| Formula | Symmetry | Case | Theory | Result |
|---|---|---|---|---|
| Sn0.743Sr0.257Te | Fm-3m | random alloy | r2SCAN+rVV10 | average Sn–Te bond length 3.20 Å; average Sr–Te bond length 3.28 Å |
| Ta0.5Nb0.5C | #225 | random alloy | DFT-r2SCAN | average Nb–C bond length 2.24 Å; average Ta–C bond length 2.23 Å |
| Cu2CdSiSe2S2 | #31 | random alloy | DFT-r2SCAN | average Cu–Se bond length 2.43 Å; average Cu–S bond length 2.30 Å; average Cd–Se bond length 2.65 Å; average Cd–S bond length 2.57 Å; average Si–Se bond length 2.29 Å; average Si–S bond length 2.16 Å |
| GdTi0.875Al0.125O3 | Pnma | random alloy | r2SCAN+U | average Ti–O bond length 2.05 Å; average Al–O bond length 1.95 Å |
| Ta2Ni0.5Si0.5 | #140 | random alloy | DFT-r2SCAN | average Ta–Ni bond length 2.62 Å; average Ta–Si bond length 2.65 Å; mean nearest-neighbour Ni–Ni distance 2.44 Å; average Ni–Si bond length 2.43 Å; mean nearest-neighbour Si–Si distance 2.56 Å |
| Mo0.25Hf0.75O2 | #14 | random alloy | DFT-r2SCAN | average Hf–O bond length 2.14 Å; average Mo–O bond length 2.11 Å |
| In0.5Y0.5TaO4 | #13 | random alloy | DFT-r2SCAN | average Y–O bond length 2.27 Å; average In–O bond length 2.19 Å |
| ZnGa1.5Al0.5O4 | #227 | random alloy | DFT-r2SCAN | average Al–O bond length 1.92 Å; average Ga–O bond length 1.99 Å |